When ordered W0.25Mo0.75S2 (P-6m2) is calculated with PBE+D3(BJ), the bulk modulus K is 63 GPa.

We ran PET-OMat-S (machine-learned potential) on Pd3Ni4Ge4Si (I4mm) and found that its bulk modulus K is 143 GPa.

When RbV2O5 (rubidium vanadium oxide) (Pmmn) is calculated with DFT-r2SCAN, the maximum atom-resolved spin moment is 0.589 μ_B.

When tetragonal hafnium(IV) oxide (under biaxial strain of +0.8% in the (001) plane) is calculated with DFT-PBEsol, the lattice parameter a is 3.581 angstrom, the cell length c is 5.115 angstrom, the mass per unit volume is 10.66 g/cm^3, the ⟨dNN⟩ is 2.065 angstrom, the smallest first-neighbour distance of hafnium is 2.065 angstrom and the largest Hf–ligand distance in the first coordination shell is 2.065 angstrom. Measurements on unstrained HfO2 (phase not stated) find a density of 10.1 g/cm³.